DFT results

compound; case; method; remark; stable charge across the gap of amorphous Si3N4 [e]
N dangling bond (backed by two Si) with added H near the interface of SiO2 on Si3N4 (model 2); a-Si3N4 side of interface 2, d = 1.6 Å; TASK; "one site in one model; shallow levels aren't counted; a lower structure may be missing"; 0.00